Calculated properties

| compound | space group | functional | remark | result |
|---|---|---|---|---|
| δ-TaN | - | r2SCAN | - | net moment 0.00 μB per atom |
| hexagonal close-packed Os(101̄1) deposited on cubic CoSi₂(110), fit 3 | - | r2SCAN+rVV10 | - | work of separation 5.04 J/m²; shortest distance across 2.29 Å; contact potential 0.402 eV |
| face-centered cubic Au(111) deposited on rhombohedral Sb(0001) | - | r2SCAN+rVV10 | - | work of separation 1.12 J/m²; shortest distance across 2.67 Å; contact potential 1.04 eV |
| rhombohedral InF₃(0001) deposited on α-GaF₃(101̄1) | - | r2SCAN+rVV10 | - | work of separation 1.44 J/m²; shortest distance across 1.90 Å; interface dipole -1.14 eV |
| orthorhombic Ca₃SiO(001) on cubic PbTe(110) | - | r2SCAN+rVV10 with HSE06 band edges | - | valence offset (film less substrate) 1.19 eV; conduction offset (film less substrate) 1.36 eV |
| P-3m1 MgI2(0001) on P63mc InN(0001)A | - | r2SCAN+rVV10 | - | work of separation 0.297 J/m²; shortest distance across 3.34 Å |
| P-AuBr(001) on 3R-CuCrO₂(11̄02) | - | r2SCAN+rVV10 with HSE06 band edges | - | valence offset (film less substrate) -0.253 eV; conduction offset (film less substrate) -1.01 eV |
| trigonal MgBr₂(0001) deposited on hexagonal MoS₂(0001) | - | r2SCAN+rVV10 | - | work of separation 0.240 J/m²; shortest distance across 3.56 Å; interface dipole -0.0904 eV |
| D8m V₅Si₃(101) deposited on 4H SiC(101̄0) | - | r2SCAN+rVV10 | - | shortest distance across 2.05 Å; interface dipole -1.01 eV |
| hexagonal PbI₂(0001) [4H polytype] on rhombohedral KErTe₂(101̄1), fit 2 | - | r2SCAN+rVV10 with HSE06 band edges | 4f levels left out | valence offset (film less substrate) -2.04 eV; conduction offset (film less substrate) -1.49 eV |
| Mo₇C₃ | P6₃, hexagonal | r2SCAN | - | bulk modulus 301 GPa |
| cubic NbN(100) deposited on rhombohedral Sb(0001) | - | r2SCAN+rVV10 | - | work of separation 0.768 J/m²; shortest distance across 2.93 Å; contact potential -1.19 eV |
| hexagonal NbN(101̄0) deposited on NaCl-type LiH(100) | - | r2SCAN+rVV10 | this method failed a lab check: work of separation | work of separation 1.31 J/m² |
| MAX-phase Zr₂InN(0001) deposited on perovskite KTaO₃(110), fit 2 | - | r2SCAN+rVV10 | this method failed a lab check: work of separation | work of separation 2.50 J/m² |
| Zr₃P(001) surface | I4̄, tetragonal | r2SCAN | - | work function 3.67 eV |
| trigonal TiTe₂(0001) deposited on rhombohedral ZrCl₂(0001) | - | r2SCAN+rVV10 | - | shortest distance across 3.58 Å; interface dipole 0.971 eV |